## a-TiO₂, reaction Ti-O + HBr → Ti-Br + H-O of one molecule with one Ti-O bond, at one 2.08 Å bond picked for a low transition state and for a low product, with the attacked Ti bonded to 5 O, and the leaving O to 2 Ti at an angle of 143° to the bond, before the molecule comes
r2SCAN+rVV10 results
remark: a learned potential made the glass
Bader atomic charge Q of the attacked titanium centre: 2.32 e
Bader charge of the leaving oxygen: -1.04 e